First-principles data

baddeleyite (ZrO2), defect pair of an interstitial hydrogen atom and a substitutional nitrogen impurity at the oxygen site, charge +1, spin 1/2, on the O site with 3 Zr at a mean 2.09 Å, about C1 symmetry, nucleus: O with 3 Zr at 2.07 to 2.15 Å, 2.67 Å from the atom with the most spin
functional: HSE06
remark: this charge is never the stable one
isotropic ¹⁷O hyperfine coupling a: -3.26 MHz
axial ¹⁷O hyperfine coupling b (A∥ = a + 2b): -3.18 MHz
quadrupole coupling eQVzz/h of ¹⁷O: 0.93 MHz
field-gradient asymmetry η: 0.34
net spin on the atom (in its Voronoi cell): 0.016 electrons
net s spin on the atom (in its PAW sphere): 0.001 electrons

the reaction Co(Me-amd)* + H* → Co* + HMe-amd* on Co/Si-terminated CoSi(100), HMe-amd: N,N'-dimethylacetamidine, Me-amd: N,N'-dimethylacetamidinate
functional: rev-vdW-DF2
remark: the saddle is only one stage's, and another may be higher; DFT didn't follow the whole path
Co-N distance in the transition state (breaking bond): 2.03 Å
N-H distance in the transition state (forming bond): 1.55 Å
magnitude of the transition state's imaginary frequency (rigid slab): 1186 cm-1
net Bader charge on the adsorbate in the transition state: -0.40 e
zero-point correction to the forward barrier: -0.10 eV

the reactant complex of the gas-phase reaction MoOF4 + Si(OH)(NH2)3 → MoO(OSi(NH2)3)F3 + HF, singlet; second reactant: a molecular model of a silanol on nitride; surface modeled: silicon nitride
functional: ωB97X-D3(BJ)
Mo-F distance (bond that the reaction breaks): 1.87 Å
Mo-F Mayer bond order (bond that the reaction breaks): 0.82
H-O distance (bond that the reaction breaks): 0.96 Å
H-O Mayer bond order (bond that the reaction breaks): 0.92
Mo-O distance (bond that the reaction forms): 3.95 Å
Mo-O Mayer bond order (bond that the reaction forms): 0.00

amorphous 1:2:1 indium-gallium-zinc oxide, O atom (bonded to 2 In and 1 Ga; 3.16 Å from the defect) at an O vacancy (charge 0; the missing O was bonded to 2 Ga and 1 Zn; nearest metals Zn at 1.6 Å, Ga at 1.6 Å, Ga at 1.6 Å, Ga at 3.1 Å and Ga at 3.3 Å)
functional: HSE06 on r2SCAN geometries
remark: such values missed their lab check; a learned potential made the glass; the sign means little, as η is near 1
quadrupole coupling C_Q of ¹⁷O: 4.36 MHz

amorphous SiN:H containing 20 at.% hydrogen (modeled as Si44N62H26), reaction Si-N + H2 → Si-H + H-N of one molecule with one Si-N bond, at one 1.71 Å bond picked as typical, with the attacked Si bonded to 4 N, and the leaving N to 3 Si at angles of 117° and 126° to the bond
functional: PBE0-D3(BJ) on r2SCAN+rVV10 geometries
remark: the glass is a bond-switching model
theoretical gap of the cell at Γ (before the molecule comes): 6.01 eV
theoretical gap of the cell at Γ (with the molecule beside it, before it reacts): 6.04 eV

initially bare Cu(111), after adsorbing 13.7 Br per nm², reaction HBr(g) → Br(surface) + 1/2 H2(g), 0.66 nm² cell
functional: RPBE//r2SCAN+rVV10
remark: r2SCAN+rVV10 missed its lab check; a rebuilt layer, which a real surface needn't reach
mean reaction energy (from zero up to this coverage): -0.33 eV

C on N's site in a stack of orthorhombic Hf0.5Zr0.5O2 between TiN(111) electrodes with 5.6 more O per nm², 1.1 Å inside the electrode from interface 1, at a site bonded to 6 Ti, 6.3×10¹³ per cm²
functional: PBEsol
remark: one site in one model
Bader charge of the C atom: -1.91 e

adsorbed CO2 on clean RuAl(110), coverage 1.00 per nm², intact
functional: r2SCAN+rVV10
net Bader charge on the adsorbate: -0.67 e
work function change on adsorption: 0.45 eV